{"formula": "α-cristobalite SiO2(101) slab with 4.9 single Si–OH groups per square nanometer of surface", "case": "reaction O-B(NMe2)2* + H2O → O-B(NMe2)(OH)* + HNMe2 (co-reactant's ligand exchange; following O-H* + B(NMe2)3 → O-B(NMe2)2* + HNMe2; the grafted B is bonded to one O of the surface), 1.63 nm² surface cell", "xc": "HSE06-D3(BJ)//r2SCAN+rVV10", "remark": "not checked against measurements", "adsorption energy prior to reaction (negative values indicate binding) [eV]": -0.74, "energy of reaction ΔEr (reactants and products both separated) [eV]": -0.25, "reaction energy at the best site found, after byproduct desorption and relative to the separated reactants [eV]": -0.55, "E(adsorbed products before desorption) − E(separated reactants) [eV]": -0.86, "desorption energy of the gas-phase product [eV]": 0.61}
{"formula": "germanium (100)-(2×1) with a single hydrogen on each dimer atom", "case": "etch step (*Ge)2(*GeH)GeI + I(g) → (*Ge)2GeI2 + *GeH• (I• breaking the Ge-Ge dimer bond), surface unit cell of 1.28 nm²", "xc": "RPBE//r2SCAN+rVV10", "remark": "not checked against measurements; the radical is already chemically bound; without the halogen atom's spin-orbit coupling", "pre-reaction adsorption energy, negative for a bound state [eV]": -0.42}
{"formula": "bare α-Al2O3(0001)", "case": "reaction Zr(NEtMe)4 → Zr(NEtMe)3* + NEtMe* (dissociative adsorption), 1.37 nm² surface cell", "xc": "RPBE//r2SCAN+rVV10", "remark": "not checked against measurements", "adsorption energy prior to reaction (negative values indicate binding) [eV]": -2.56, "reaction energy ΔE (separated reactants → product) [eV]": -2.12, "ΔE from the isolated reactants to the product at the lowest-energy site found [eV]": -2.97}
{"formula": "Si(100)-(2×1) saturated with coadsorbed NH2 and H (one of each per dimer, NH2 in a same-side arrangement along the row)", "case": "etch step (*Si)2(*SiH)Si(NH2) + HCl(g) → (*Si)2(*SiH)SiCl + NH3(g) (HCl replacing NH2), 1.18 nm² supercell", "xc": "rev-vdW-DF2//r2SCAN+rVV10", "remark": "not checked against measurements; a proton is already shared or passed in the adsorbed state", "pre-reaction adsorption energy (negative = favorable) [eV]": -0.89}